Calculated properties

With transition-state theory on rev-vdW-DF2//r2SCAN+rVV10, we obtain for the reaction Mo(cht)(CO)3 → Mo(cht)(CO)2* + CO (Mo(cht)(CO)3 = tricarbonyl(cycloheptatriene)molybdenum) on wurtzite-type CoO(0001) surface with a bridging OH coverage of 5.7 nm⁻² (model of the native oxide of Co) (in-plane cell area 1.40 nm², pressure of the gas 10 Pa) (remark: this method missed its lab check on sticking probabilities; an approximate top, which may be no true saddle; includes a rearrangement of the surface; the adsorbed molecule has a nearly broken bond; the saddle may be that of another motion; this method nearly closes the oxide's gap) a common logarithm of the net per-site reaction rate in s⁻¹ at 150 °C, competition from other reactions ignored of -4.8, a common logarithm of the net per-site reaction rate in s⁻¹ at 250 °C, competition from other reactions ignored of -3.7, a common logarithm of the net per-site reaction rate in s⁻¹ at 350 °C, competition from other reactions ignored of -3.0 and a common logarithm of the net per-site reaction rate in s⁻¹ at 450 °C, competition from other reactions ignored of -2.5. With rev-vdW-DF2//r2SCAN+rVV10, we obtain for the reaction [C3H5O]* + Ru(tmm)(CO)3 → [C3H5O]Ru(tmm)(CO)2* + CO (Ru(tmm)(CO)3 = tricarbonyl(trimethylenemethane)ruthenium) at a full inhibitor layer of acetone (bound by acetone → C3H5O* + ½ H2; 3.4 per nm²) on clean TiN(100) surface (1.78 nm² periodic slab model) (remark: not checked against measurements; a higher saddle may lie on the way; from a constrained structure, not a true saddle; its electronic state is in doubt; the constraint may raise the top; the true top may be higher) an activation energy Ea referenced to the adsorbed state of 2.86 eV.